First-principles data

HSE06 hybrid DFT gives Cl migration by the interstitial mechanism in SnO (tetragonal, charge +1) (remark: this method missed its lab check) a hopping barrier within the (0 0 1) plane of 1.21 eV.
RPA+ on HSE06's orbitals gives iron interstitial migration in GaN (q = +1, unpaired electrons: 3) (remark: In earlier runs, with structures that HSE06 relaxed itself, its barrier was 0.96 eV, so r2SCAN's may not suit this or the later methods; this method missed its lab check) a hopping barrier within the (0 0 1) plane of 0.84 eV.
HSE06 hybrid DFT predicts that Ga migration by the vacancy mechanism in Sc2O3 [Ia-3] (bixbyite, on Sc's site, paired with a vacancy of Sc, charge -3) has a 3D migration barrier of 2.29 eV and a highest transition-state energy among solute hops of 1.74 eV.
r²SCAN on a learned potential's paths predicts that molybdenum interstitial migration in A15 Mo₃Ge (path: the easiest) has an E_mig of 0.56 eV.
r2SCAN meta-GGA gives fluorine interstitial migration in InP (q = -1) (remark: not checked against measurements) a 3D migration barrier of 1.10 eV.
HSE06 hybrid DFT predicts that zinc interstitial migration in Al₂O₃ (θ-phase, q = +2) (remark: this method missed its lab check) has a migration energy along the [0 1 0] direction of 1.00 eV.
CCSD(T) embedded in RPA+ gives P migration by the vacancy mechanism in SiC (4H, on Si's site, paired with a vacancy of Si, charge +1) (remark: The program warned of excitonic_instability at the lowest form or on the highest hop, so an electronic state may not be the lowest; At the highest saddle the closed shell isn't the lowest electronic state; If the spin changes on the way, to 2 unpaired electrons, the barrier in r2SCAN could be as low as 5.53 eV; If the spin changes on the way, to 2 unpaired electrons, the barrier in HSE06 could be as low as 6.24 eV; The program warned of gap_may_close; The region's orbitals weren't clearly set apart from the rest in both structures, so the two regions may not be alike; The program warned of embedding_orbital_count_uncertain and gap_may_close; this method missed its lab check) a hopping barrier within the (0 0 1) plane of 6.67 eV.
HSE06 hybrid DFT predicts that arsenic interstitial migration in HfO₂ (monoclinic, q = +3) (remark: this method missed its lab check) has a migration energy along the [1 0 1] direction of 3.39 eV.